Simulation summary

compound & symmetry & system & method & remark & result \\
\hline
monoclinic Sc₆S₅ & C2/m & - & PET-OMAD-S (machine-learned potential) & - & formation energy -1.9 eV/atom \\
Rb₂NbO₃F & - & (100)-oriented film, ca. 10 Å thick & HSEsol & - & calculated band gap 1.8 eV \\
tetragonal CsNiC₂N₂Cl & I4/mmm & - & PBEsol & - & largest spin moment on one atom 1.445 μB \\
triclinic InAl₅As₆ & P1 & neutral Oᵢ defect, 36-atom supercell & r²SCAN & - & largest shift of a host atom 0.550 Å \\
hexagonal HfNb₂WN₄ & P6̄m2 & neutral Nᵢ defect, 32-atom supercell & SOGGA11 & - & density of states within about 0.4 eV of the Fermi level 0.316 states/eV per atom \\
tetragonal SFRO (Sr₂FeReO₆) & I4/m & (100) surface, 8.3 Å thick film & PBEsol & doubtful & surface energy 1.2 J/m2 \\
PtB & I4/mmm & (100) surface, 3.8 Å film & LDA & doubtful & density of states within about 0.2 eV of the Fermi level 0.457 states/eV per atom \\
monoclinic ZnBi₂O₄ & C2/m & - & HSE12s+SOC & - & calculated smallest direct gap 3.495 eV; hole mass (harmonic mean over directions) 1.168 m_e \\
trigonal Mo₂Zn₉Al₃ & P3̄m1 & neutral Vac_Mo defect, 42-atom supercell & r2SCAN+rVV10 & - & density of states within about 0.4 eV of the Fermi level 0.272 states/eV per atom \\
Rh2Ni & Pmmn & - & PBEsol & - & volume 13 Å³/atom \\
ilmenite NiTiO3 & R-3 & (11-20) surface, 7.5 Å film & HISS & not the ground state & ionization potential 8.2 eV \\
CaNiPN & - & (100) film, about 7 Å thick (on the ordered crystal's own axes), with Cd for the outermost Ca & PBEsol+DMFT & - & largest lasting moment of a d shell in the paramagnet 0.000 μB; largest instantaneous moment of a d shell 0.735 μB \\
orthorhombic CaNbO₃ & Pnma & - & PBEsol & - & formation energy -2.9 eV/atom \\
orthorhombic VW₅Mo₆ & Immm & Pb_Mo defect (next to 2 V and 6 W), 1 out of 12 & optB88-vdW & - & density of states within about 0.4 eV of the Fermi level 0.588 states/eV per atom \\
IrRhZnAl & F-43m & (110) surface, 10.5 Å film & HSE06 & doubtful: it includes the strain energy of another functional's geometry & surface energy 2.2 J/m2 \\
trigonal TiCoSi & P31m & Rh_Si defect (next to 6 Co and 3 Ti), 1 out of 9 & LDA & doubtful: it includes the strain energy of another functional's geometry & substitution energy 2.0 eV \\
tetragonal Mg₁₂AuIn₃ & P4/mmm & Cd_In defect (site 1 of 2), 1 out of 6 & HSE06 & doubtful & density of states within about 0.4 eV of the Fermi level 0.385 states/eV per atom \\
trigonal Mo₂Ru₃Ni & P3m1 & - & PBEsol & - & formation energy 0.1 eV/atom \\
In2Ga6As3Sb5 & Fmm2 & neutral Ga-on-In antisite, 32-atom cell & HSE06 & - & calculated widest gap near the Fermi level 0.416 eV; calculated gap between filled and empty levels 0.416 eV \\
alpha′-Ag3In & Pm-3m & (111) surface, 4.8 Å film & r²SCAN & - & surface energy 0.7 J/m2 \\
RbAuS2 & Cmcm & - & r²SCAN & - & hole mass (harmonic mean over directions) 1.227 m_e \\
monoclinic Ge₂SbTe₄ & C2/m & - & HSEsol & - & calculated band gap 0.0 eV \\
In2Ga2Se3Te & Pm & sheet, 1 layer & PBEsol+D3(BJ) & doubtful & electron affinity 4.5 eV \\
tetragonal ordered Ga₀.₂Al₀.₈N & I4/m & (110) surface, 4.6 Å thick film & LDA & - & ionization potential 5.4 eV \\